Simulation summary

ordered Ge0.2Si0.8 [I4_1/a], Ge-site P, 1 in 8 / r2SCAN+SOC / calculated widest gap near the Fermi level: 0.709 eV / calculated gap between filled and empty levels: 0.000 eV [experimental value: Ge0.2Si0.8 (alloy, amorphous): optical gap = 1.62 eV (film, hydrogenated (a-Si1-xGex:H), glow discharge)]
Mg-Cu-Ga compound Mg6CuGa2 [P-62m] / HISS / density of states within about 0.4 eV of the Fermi level: 0.298 states/eV per atom